{"formula": "InMe3 adsorbed on aminated monoclinic HfO2(001), with 3.8 bridging NH2 and 3.8 bridging OH per nm²", "case": "coverage 0.95 per nm², intact", "xc": "r²SCAN+rVV10", "remark": "the surface is metastable, as it has a lower form", "surface deformation energy [eV]": 0.10, "adsorbate preparation energy [eV]": 0.19, "interaction energy between the deformed adsorbate and the deformed surface [eV]": -1.46, "nonlocal vdW term of the adsorption energy [eV]": -0.46}
{"formula": "F in place of one Ru atom in the top plane of the Al/Ru-terminated RuAl(110) surface", "case": "F relaxes off the site", "xc": "r²SCAN+rVV10 on rescaled rev-vdW-DF2 geometries", "remark": "the same calculation in rev-vdW-DF2 missed its lab check on pure metals; the slab may have a lower magnetic state", "E_f(F_Ru) vs. HF(g) − 0.5 H2(g) and solid Ru [eV]": -0.89, "E_segr from a like site at 4.2 Å depth to this site (negative if exothermic) [eV]": -3.46}
{"formula": "α-cristobalite SiO2(101) with 4.9 single silanols per nm²", "case": "etch step (*O)3SiBr + H2O(g) → (*O)3Si(OH) + HBr(g) (H2O replacing Br), 1.63 nm² cell", "xc": "r²SCAN+rVV10", "remark": "so low a frequency is only rough", "lower bound on the imaginary frequency of the transition state [cm⁻¹]": 14}
{"formula": "aqueous-phase HF attack on a GeH(GeH3)2–H cluster representing germanium with cleavage of the Ge–H bond", "case": "4 further explicit waters, etchant at 1 mol/L, direct path with no adduct", "xc": "PBE0-D3(BJ)/SMD//B3LYP-D4", "remark": "this method missed its lab check; the change with temperature is unreliable; ωB97M-V's barriers for Ge and SiGe are far above those from measured etch rates", "log₁₀(k_TST/s⁻¹) per bond (80 °C, [etchant] = 1 M)": -9.2}